Calculations on the reaction Si-O-H* + ZrCl4 → Si-O-ZrCl3* + HCl (next cycle's ligand exchange; following O-H* + SiCl4 → O-SiCl3* + HCl and then O-SiCl3* + H2O → O-SiCl2(OH)* + HCl and then O-SiCl2(OH)* + H2O → O-SiCl(OH)2* + HCl and then O-SiCl(OH)2* + H2O → O-Si(OH)3* + HCl; the grafted Si is bonded to one O of the surface) on low-cristobalite SiO₂(101) carrying 4.9 single (Q³) SiOH groups per 100 Å² (1.63 nm² cell) with RPBE//r²SCAN+rVV10 (remark: r2SCAN+rVV10 missed its lab check on barriers) yield an E(TS) − E(adsorbed reactants) of 0.50 eV, a ΔE‡ relative to separated reactants of 0.51 eV, a reverse activation energy relative to the adsorbed products of 0.23 eV and a largest energy rise from any state to any later state along the reaction coordinate, including product desorption of 0.51 eV.